First-principles data

At the DD-PBE0 on HSE06 geometries level, the (Sc(Al)–Be(Al)) defect complex in 2H-aluminium nitride (charge +1, spin 1, about C1 symmetry, nucleus: Sc with 4 N at 2.02 to 2.14 Å, part of the defect, 3.77 Å from the atom with the most spin) (remark: transition-metal guests' couplings missed their lab check) shows an a_iso(⁴⁵Sc) of 36.5 MHz and a ⁴⁵Sc dipolar hyperfine coupling constant T (A_∥ = a_iso + 2T) of 13.7 MHz.